Simulation summary

Within r²SCAN+rVV10//rev-vdW-DF2, the reaction SiH3N(CH3)2* → N(CH3)2* + SiH3* on Si-terminated IrSi(011) (axes b < a < c) precovered with 7.6 Cl per nm² (1.57 nm² cell) (remark: the same calculation in rev-vdW-DF2 missed its lab check on clean surfaces' barriers; it may split as it lands; the layer rearranges into a higher form than its reference, and a lower one may exist) is found to have a transition-state energy relative to the adsorbed reactant of 1.97 eV.
a cluster of 3 Nb atoms on W(110) precovered with 0.5 ML of O at threefold sites in a (2×1) pattern (lowest-energy motif found, surface reactions not excluded) was studied in PBEsol (remark: the same calculation in r2SCAN+rVV10 missed its lab check; it reacts with the surface, and a lower structure may well be missing), where its energy gain per atom on clustering of isolated adatoms (positive if clustering is favorable) equals 1.02 eV and its E_f/atom, referenced to the bulk metal equals 0.20 eV.
The etch step (*N)2(*NH)Si(NH2) + H2O(g) → (*N)2(*NH)Si(OH) + NH3(g) (H2O replacing NH2) on a-Si3N4 surface at coverages of 4.3 nm⁻² for NH2 and 4.3 nm⁻² for NH (at the Si atom initially coordinated to four N atoms at 1.71, 1.71, 1.81 and 1.85 Å, breaking the 1.71 Å bond, 1.16 nm² supercell) was studied in r²SCAN+rVV10 (remark: not checked against measurements; one patch of a glass that a learned potential made; one site of one small amorphous model; the surface is metastable, as it has a lower form), where its adsorption energy ΔE_ads of the unreacted species (more negative = more strongly bound) equals -0.73 eV.
Within RPBE ΔSCF on r²SCAN+rVV10 geometries, a C atom (bonded to 3 H and C) of intact adsorbed EtOH on bare Pt(111) (coverage 0.94 per nm²) (remark: not checked against measurements) is found to have a core-level C 1s binding-energy shift (relative to C bonded to 3 H and C in gaseous EtOH, after adding the adsorbate-free surface's work function) of -1.03 eV.
Within HSE06 on r²SCAN geometries, an O atom (bonded to 4 Zn; 3.11 Å from the defect) at an O vacancy holding one H (charge +1; as H on metal; the missing O was bonded to 1 In and 3 Zn; nearest metals Zn at 2.0 Å, Zn at 2.2 Å, In at 2.6 Å, Zn at 2.7 Å and Zn at 3.2 Å) in amorphous In-Zn mixed oxide with a molar In-to-Zn ratio of 1:5 (remark: such values missed their lab check; a learned potential made the glass) is found to have a C_Q (e²qQ/h) of ¹⁷O of -2.67 MHz.
Within r²SCAN ΔSCF on r²SCAN+rVV10 geometries, an O atom (in OH; bonded to H, and to 4 Cu of the surface; one of 2 alike) of reacted H2O2 (split into 2 × OH (on Cu)) on uncovered (100) face of copper (adsorbate coverage of 0.99 per nm²) (remark: not checked against measurements; other products may be lower) is found to have an O 1s core-level shift relative to O bonded to H and O in gas-phase H2O2 (adsorbate-free surface's work function added) of -4.88 eV, an initial-state part of the O 1s shift (relative to O bonded to H and O in gaseous H2O2, after adding the adsorbate-free surface's work function) of -0.44 eV and a final-state (screening) part of the O 1s shift (relative to O bonded to H and O in gaseous H2O2, after adding the adsorbate-free surface's work function) of -4.44 eV.
Within DD-PBE0, interstitial H in amorphous In-Hf-Zn-O with an In:Hf:Zn atomic ratio of 3:1:2 (S4 (145-atom structural model)) (remark: a learned potential made the glass; not checked against measurements) is found to have an E_CBM − ε(+1/-1) for the lowest-energy site at each q (hydride only at q = -1) of -0.19 eV and a defect level +1/-1 below EC (positive = below the CBM), with each charge state at its minimum-energy site of -0.06 eV.
Within r2SCAN, Ag3Sn (space group Pmmn) (D0a structure, axes b < c < a, in tension along [001], other stresses relaxed) is found to have an E_strain at tensile strain ε = 1% of 0.4 meV per atom, an E_strain at tensile strain ε = 2.5% of 2.2 meV per atom, an E_strain at tensile strain ε = 5% of 8.1 meV per atom, an E_strain at tensile strain ε = 7.5% of 16.7 meV per atom, an E_strain at tensile strain ε = 10% of 26.8 meV per atom and an E_strain at tensile strain ε = 12.5% of 38.8 meV per atom.
α-Ga2O3 (R-3c) with Si on 3.12% of the Ga sites (1.3×10²¹ cm⁻³) (periodic array of neutral dopants, at the undoped r2SCAN lattice, no spin-orbit coupling) was studied in TASK on r²SCAN geometries (remark: the same calculation in HSE06 missed its lab check), where its c-axis electron conductivity mass of the pristine host under equivalent rigid-band n-type doping equals 0.465 mₑ and its optical mass tensor component normal to c for undoped host bands rigidly filled to the same electron density equals 0.438 mₑ.
a single Zn adatom on α-cristobalite SiO2(101) with 4.9 single silanols per nm² (no reaction with the surface) was studied in r²SCAN+rVV10 (remark: this method missed its lab check), where its binding energy relative to the free atom (positive = bound) equals 0.16 eV.
One impact of a neutral 25 eV Ar atom on Cl-terminated Ge(100)-(2×1) (one Cl per dimer atom) (normal incidence, aimed 0.1 Å from the highest Ge atom, on a line passing 0.70 Å from an Cl 2.0 Å above the top and 0.10 Å from an Ge at the top, slab at 0 K) was studied in r²SCAN molecular dynamics (remark: one trajectory, not a mean), where its maximum depth d_max of Ar below the topmost host atom (negative above it) equals -2.27 Å, its projectile–Cl d_min over the whole run equals 1.66 Å, its projectile–Ge d_min over the whole run equals 2.63 Å, its largest kinetic energy acquired by a recoiling Ge atom of the target equals 2.09 eV and its largest kinetic energy acquired by a recoiling Cl atom of the target equals 16.31 eV.
Within r2SCAN, interstitial P in Ti2N (space group P42/mnm) (P takes a site of N and pushes that atom out, under 1 bar each of PH3 and H2, if no compound forms) (remark: not checked against measurements; the lowest interstitial has a host atom off its site, which may take a high barrier to reach; in the undisturbed crystal it would dissolve less, bind to vacancies more strongly and perhaps move faster) is found to have a base-10 logarithm of the solid solubility of phosphorus at 100 °C in atoms per matrix atom of -6.6 and a base-10 logarithm of the solid solubility of phosphorus at 400 °C in atoms per matrix atom of -3.3.
Within HSE06, interstitial H atom in the vicinity of the a-La2O3/a-SiO2 interface (z = 4.0 Å into a-La2O3 (z = 0 at interface 1), nearest bonded atoms 1 O at q = +2 and 2 La at q = -1, εF = ε_VBM of a-La2O3, μ set by molecular H2) (remark: one site in one model; not checked against measurements) is found to have a defect formation energy in charge state +1 of -3.35 eV.
Within transition-state theory with Eckart tunneling on PBE0-D3(BJ)//ωB97X-D3(BJ), SnHCl + SiH4 → SnH2 + SiH3Cl (gas-phase ligand exchange) (remark: not checked against measurements) is found to have a log10(k∞/cm³ molecule⁻¹ s⁻¹) at 100 °C of -21.2, a log10(k∞/cm³ molecule⁻¹ s⁻¹) at 200 °C of -19.5, a log10(k∞/cm³ molecule⁻¹ s⁻¹) at 300 °C of -18.3 and a log10(k∞/cm³ molecule⁻¹ s⁻¹) at 400 °C of -17.4.
A Co substitutional on Ti (CoTi) in anatase (TiO2) (net magnetization 2 μB (q = +1), 1 μB (q = 0)) was studied in HSE06 (remark: the same atoms are lower as another defect), where its offset ΔQ of the potential energy curve minima for charge states +1 and 0 equals 2.60 amu^½ Å and its maximum atomic displacement between charge states +1 and 0 equals 0.28 Å.
Within r²SCAN+rVV10, Si(110), with one H on each top Si atom, after replacing 9.6 H per nm² by I (1.25 nm² cell) (remark: a rebuilt layer, which a real surface needn't reach; this method missed its lab check on level shifts) is found to have a surface-modification-induced change in vacuum level relative to the electrostatic potential at the slab center of 0.62 eV.
Within PBEsol + non-self-consistent spin-orbit coupling on rescaled r²SCAN geometries, a free-standing 1.03 nm diameter [10-10] nanowire of Pd2Al3 (space group P-3m1) (38 atoms per repeat, as Al22Pd16, 300 K, current along the wire) (remark: not checked against measurements) is found to have a ballistic conductance Gb with EF shifted by -0.2 eV of 4.24 G₀, a ballistic conductance Gb with EF shifted by -0.1 eV of 2.95 G₀, a ballistic conductance Gb with EF shifted by +0.1 eV of 3.37 G₀ and a ballistic conductance Gb with EF shifted by +0.2 eV of 4.15 G₀.
IrH(CO)4 adsorbed on Ir(111) with a precoverage of 5.8 CO nm⁻² (surface cell area 1.03 nm²) was studied in RPBE//rev-vdW-DF2 (remark: the same calculation in rev-vdW-DF2 missed its lab check on clean surfaces; the layer rearranges into a higher form than its reference, and a lower one may exist; an adsorbed state may be short-lived; it may split as it lands), where its Ead (negative = bound) equals 0.10 eV.
Al on Si's site next to F on O's site in ZrSiO4 (space group I41/amd) (in its lowest form at each charge) was studied in DD-r²SCAN (remark: not checked against measurements), where its (1+/0) CTL above the VBM equals 0.91 eV, its pressure derivative of the (+1/0) level position above the valence-band maximum equals -6 meV/GPa and its pressure derivative of the (+1/0) level depth below the conduction-band minimum equals 33 meV/GPa.
Ga_i in amorphous LaAlO3 (averaged over cells with only the lowest-energy site of each counted) was studied in HSE06 on r²SCAN geometries (remark: not checked against measurements; a learned potential made the glass), where its (3+/1+) CTL above the VBM equals 3.15 eV.
Within harmonic transition-state theory on r²SCAN+rVV10//rev-vdW-DF2, the reaction Hf(CH3OH)(MeCp)2(NH2)* → Hf(MeCp)2(NH2)* + CH3OH* on Hf/N-terminated HfN(100) (remark: the same calculation in rev-vdW-DF2 missed its lab check on barriers) is found to have a base-10 logarithm of the forward reaction rate constant in s⁻¹ at 200 °C of 7.3, a base-10 logarithm of the forward reaction rate constant in s⁻¹ at 300 °C of 8.4, a base-10 logarithm of the forward reaction rate constant in s⁻¹ at 400 °C of 9.1 and a log10 kb (s⁻¹ per site, unit coverages) at 300 °C of 4.8.
Ag dissolved in cubic Al2Au (space group Fm-3m, no. 225) (chemical potentials bounded by the elemental phases or spontaneous vacancy formation, competing compounds not considered) was studied in optB86b-vdW on r²SCAN geometries (remark: the same calculation in r2SCAN missed its lab check), where its equilibrium Ea for Al-vacancy-assisted diffusion from the ground-state site, Au-rich equals 1.90 eV and its equilibrium activation energy Q for diffusion via Al vacancies in the Al-rich limit, measured from its lowest-energy site equals 3.53 eV.
HF2⁻-induced Si–Si cleavage of Si(SiH3)F2-SiH3 in water (cluster model for Si) (microsolvated with 1 extra H2O, 1 mol·L⁻¹ etchant, associative (via adduct)) was studied in PBE0-D3(BJ)/SMD//B3LYP-D4 (remark: this method missed its lab check; with so few waters the barrier may be far off), where its ΔG‡(25 °C, largest rise from reactants or any earlier minimum) equals 64.2 kJ/mol and its base-10 logarithm of the per-bond Eyring rate in s⁻¹ at 25 °C and an etchant concentration of 1 mol L⁻¹ equals 1.5.
a shorted metal-ferroelectric-metal structure of Pca2_1 Hf0.5Zr0.5O2(001) with Ta-terminated TaN(111) as top and bottom electrodes (thickness 8 cation planes, ordered alloy, NaCl-type TaN strained to the film, abrupt single-domain model, cubic fluorite as the polarization reference, top interface with 1/2 additional F per outermost cation, polarization down (away from the top)) was studied in PBEsol on r²SCAN+rVV10 geometries (remark: not checked against measurements; an electrode reconstructed), where its out-of-plane electric field in the film (negative when opposite to the polarization) equals 2.4 MV/cm.
Within HSE06, an In substitutional on Ga next to a Ga vacancy (InGa–VGa) in β-Ga2O3 (charge -1, spin 1, on the Ga site with 4 O at a mean 1.84 Å and the Ga site with 6 O at a mean 2.00 Å, about Cs symmetry, nucleus: O with 2 Ga at 1.97 to 1.98 Å, 7.45 Å from the atom with the most spin) is found to have a Np↑ − Np↓ in the atom's PAW sphere of 0.732 electrons.
Within harmonic transition-state theory on RPBE//rev-vdW-DF2, the reaction Co(acac)2* + H* → Co(acac)* + Hacac* on Co/Si-terminated CoSi2(110) (Hacac: acetylacetone (enol), acac: acetylacetonate) (remark: a lower path, on which other bonds change too, may exist; only an estimate, as no saddle converged) is found to have a log10 k_fwd (s⁻¹ per site, unit coverages) at 200 °C of -6.9, a log10 k_fwd (s⁻¹ per site, unit coverages) at 300 °C of -3.4, a log10 k_fwd (s⁻¹ per site, unit coverages) at 400 °C of -0.9 and a log10 kb (s⁻¹ per site, unit coverages) at 300 °C of -10.6.
Within RPBE + harmonic transition-state theory on rescaled rev-vdW-DF2 geometries and vibrations, inward diffusion of O at the TiN(100) surface (the most weakly bound atom of an adsorbed layer of 5.6 O atoms/nm² (4 per cell), with the others left on the surface, from its most stable site on the surface to that up to 2.15 Å deep) (remark: not checked against measurements; metastable, as a structure with a displaced host atom lies lower; a lower route may have been missed) is found to have a lg(k/s⁻¹) at 200 °C of -16.5, a lg(k/s⁻¹) at 300 °C of -11.5 and a lg(k/s⁻¹) at 400 °C of -8.0.
A La substitutional on Nb (LaNb) in tetragonal Nb4N3 (space group I4/mmm, no. 139) (lowest-energy inequivalent site, rich limits bounded by the elemental phases or spontaneous vacancy formation, competing compounds not considered) was studied in PBEsol on r²SCAN geometries (remark: not checked against measurements), where its La impurity formation energy in the Nb-rich limit, referenced to bulk La equals 1.86 eV and its La impurity formation energy in the N-rich limit, referenced to bulk La equals -0.18 eV.
hexagonal Al3Ir (space group P63/mmc, no. 194) (Na3As prototype, fully relaxed shear in the (0001)[-12-10] slip system) was studied in r2SCAN (remark: not checked against measurements; approximate; only a few wavevectors were tested), where its true stress at the onset of the first instability (elastic) equals 9.85 GPa and its critical engineering shear strain γc for the first lattice instability equals 19.6 %.
Within rev-vdW-DF2, Ru/Si-terminated CsCl-type RuSi(110) precovered with 10.3 Si per nm², with NH3 adsorbed (surface cell area 0.97 nm²) (remark: this method missed its lab check on clean surfaces) is found to have an Ead (negative = bound) of -0.75 eV and an adsorption energy penalty vs. the clean surface (positive = weaker binding) of 0.25 eV.
the reaction Ru(C2H5)Cp(CO)2* → Ru(C2H4)Cp(CO)2* + H* on Ru(0001) precovered with 5.0 O per nm² (surface cell area 1.59 nm²) was studied in harmonic transition-state theory on r²SCAN+rVV10//rev-vdW-DF2 (remark: the same calculation in rev-vdW-DF2 missed its lab check on clean surfaces' barriers; may be too fast, as any rise to the separated fragments isn't counted), where its base-10 logarithm of the forward reaction rate constant in s⁻¹ at 200 °C equals 4.1, its base-10 logarithm of the forward reaction rate constant in s⁻¹ at 300 °C equals 5.5 and its base-10 logarithm of the forward reaction rate constant in s⁻¹ at 400 °C equals 6.4.
Within PBE0-D3(BJ)//ωB97X-D3(BJ) (ωB97X-V for some structures), the gas-phase ligand exchange Ru(C2H5)Cp(CO)2 + Al(CH3)3 → Ru(C2H5)(CH3)(CO)2 + Al(CH3)2Cp (remark: not checked against measurements) is found to have a reaction enthalpy ΔHr (298 K) of 165.1 kJ/mol.